DFT results

Task: estimate the r2SCAN+rVV10 result for Mn2CoSi in Pnma.
Answer: ρ_calc 6.89 g/cm³, energy of cohesion 4.37 eV per atom and density of states at the Fermi level 0.60 per eV per atom

Q: What does r2SCAN+rVV10 give for Ca2OsC in Immm?
A: The ρ_calc is 4.93 g/cm³, the energy of cohesion is 5.13 eV per atom and the density of states at the Fermi level is 0.573 per eV per atom.

Q: What does r2SCAN+U give for NiMnF6 in P-31c?
A: The ρ_calc is 4.28 g/cm³ and the E_hull (compound itself excluded from the hull) is 14 meV atom⁻¹.

Q: What does r2SCAN give for Ra2NbMoO6 in Fm-3m?
A: The ρ_calc is 8.60 g/cm³ and the energy of cohesion is 6.03 eV per atom.